DFT results

Calculations on PdBr₂ (Pnnm) (temperature: 600, doping: 21) with scattering in proportion to the density of states in r²SCAN with spin-orbit coupling yield a thermopower at 600 K for electron doping of 10²¹ cm⁻³ in the DOS scattering model of -175 uV/K and a S (p-type, 10²¹ cm⁻³, 600 K, 1/τ ∝ DOS) of 48 uV/K.

Calculations on NiHf₂S₄ (Cm) (temperature: 600, doping: 21) with scattering in proportion to the density of states in r²SCAN with spin-orbit coupling yield a thermopower at 600 K for electron doping of 10²¹ cm⁻³ in the DOS scattering model of -77 uV/K and a S (p-type, 10²¹ cm⁻³, 600 K, 1/τ ∝ DOS) of -1 uV/K.

Calculations on vacancy-ordered double perovskite Rb₂PdCl₆ (Fm3̄m) with scattering in proportion to the density of states in r²SCAN with spin-orbit coupling yield a thermopower at 600 K for electron doping of 10²¹ cm⁻³ in the DOS scattering model of -35 uV/K and a S (p-type, 10²¹ cm⁻³, 600 K, 1/τ ∝ DOS) of 168 uV/K.

Calculations on Ba2CaMoO6 (Fm-3m) (temperature: 600, bands: hse06, doping: 21) with Boltzmann transport with scattering in proportion to the density of states (r²SCAN's bands fitted to HSE06's, with spin-orbit coupling) yield a thermopower at 600 K for electron doping of 10²¹ cm⁻³ in the DOS scattering model of -74 uV/K and a S (p-type, 10²¹ cm⁻³, 600 K, 1/τ ∝ DOS) of 210 uV/K.

With scattering in proportion to the density of states in r²SCAN, we obtain for NiHfS₂ (P6₃mc) (temperature: 600, doping: 21) a thermopower at 600 K for electron doping of 10²¹ cm⁻³ in the DOS scattering model of -129 uV/K and a S (p-type, 10²¹ cm⁻³, 600 K, 1/τ ∝ DOS) of -19 uV/K.

With scattering in proportion to the density of states in r²SCAN with spin-orbit coupling, we obtain for Ba₂MgCl₆ (Fm3̄m) (temperature: 600, doping: 21) a thermopower at 600 K for electron doping of 10²¹ cm⁻³ in the DOS scattering model of -25 uV/K and a S (p-type, 10²¹ cm⁻³, 600 K, 1/τ ∝ DOS) of 186 uV/K.

With Boltzmann transport with scattering in proportion to the density of states (r²SCAN's bands fitted to HSE06's, with spin-orbit coupling), we obtain for Sr₂PdH₄ (Pnma) (temperature: 600, bands: hse06, doping: 21) a thermopower at 600 K for electron doping of 10²¹ cm⁻³ in the DOS scattering model of -39 uV/K and a S (p-type, 10²¹ cm⁻³, 600 K, 1/τ ∝ DOS) of 24 uV/K.

Calculations on Cs₃NbSe₂S₂ (Fmm2) with Boltzmann transport with scattering in proportion to the density of states (r²SCAN's bands fitted to HSE06's, with spin-orbit coupling) yield a thermopower at 600 K for electron doping of 10²¹ cm⁻³ in the DOS scattering model of -33 uV/K and a S (p-type, 10²¹ cm⁻³, 600 K, 1/τ ∝ DOS) of 84 uV/K.

Calculations on CeCu₂P₂ (P3̄m1) (temperature: 600, doping: 21) with scattering in proportion to the density of states in r²SCAN with spin-orbit coupling yield a thermopower at 600 K for electron doping of 10²¹ cm⁻³ in the DOS scattering model of 55 uV/K and a S (p-type, 10²¹ cm⁻³, 600 K, 1/τ ∝ DOS) of 116 uV/K.

Calculations on double perovskite Ba₂InTaO₆ (temperature: 600, bands: hse06, doping: 21) with Boltzmann transport with scattering in proportion to the density of states (r²SCAN's bands fitted to HSE06's, with spin-orbit coupling) yield a thermopower at 600 K for electron doping of 10²¹ cm⁻³ in the DOS scattering model of -202 uV/K and a S (p-type, 10²¹ cm⁻³, 600 K, 1/τ ∝ DOS) of 206 uV/K.

Calculations on sulvanite Cu₃NbS₄ (P4̄3m) (temperature: 600, bands: hse06, doping: 21) with Boltzmann transport with scattering in proportion to the density of states (r²SCAN's bands fitted to HSE06's, with spin-orbit coupling) yield a thermopower at 600 K for electron doping of 10²¹ cm⁻³ in the DOS scattering model of -85 uV/K and a S (p-type, 10²¹ cm⁻³, 600 K, 1/τ ∝ DOS) of 65 uV/K.

With scattering in proportion to the density of states in r²SCAN with spin-orbit coupling, we obtain for HfS₂ (P6₃mc) (temperature: 600, doping: 21) a thermopower at 600 K for electron doping of 10²¹ cm⁻³ in the DOS scattering model of -133 uV/K and a S (p-type, 10²¹ cm⁻³, 600 K, 1/τ ∝ DOS) of 71 uV/K.